First-principles data

| formula | space group | case | theory | result | experiment |
|---|---|---|---|---|---|
| IrCoSi4 | R-3m, No. 166 | under an applied pressure of 2 GPa | GGA-PBEsol | a-axis lattice constant 3.838 Å; cell length c 19.34 Å; theoretical density 7.340 g/cc; average distance from each atom to its closest neighbor 2.305 Å; ⟨d⟩ from the Co site to its 8 NNs 2.311 Å | - |
| GeBiSbTe4 | R3m, No. 160 | biaxially strained by +1.6% in the (0001) plane | rVV10 | a-axis lattice constant 4.472 Å; cell length c 40.18 Å; theoretical density 6.543 g/cc; average distance from each atom to its closest neighbor 3.083 Å; smallest first-neighbour distance of bismuth 3.123 Å; maximum distance from Bi to its first-shell neighbors 3.392 Å | - |
| selenium | P3_121, No. 152 | - | PBE+D3(BJ) | a-axis lattice constant 4.066 Å; cell length c 5.130 Å; theoretical density 5.355 g/cc; average distance from each atom to its closest neighbor 2.441 Å; smallest first-neighbour distance of selenium 2.441 Å; maximum distance from Se to its first-shell neighbors 2.441 Å | a = 4.35, c = 4.95 Å (hexagonal, X-ray diffraction), density = 4.8 g/cm³ (hexagonal, 300 K) |
| SRO | Imma, No. 74 | - | GGA-PBEsol | a-axis lattice constant 5.487 Å; unit cell dimension b 7.777 Å; cell length c 5.589 Å; theoretical density 6.593 g/cc; average distance from each atom to its closest neighbor 2.073 Å; smallest first-neighbour distance of strontium 2.448 Å | SrRuO3 (orthorhombic perovskite, Pnma): density = 6518 kg/m³ |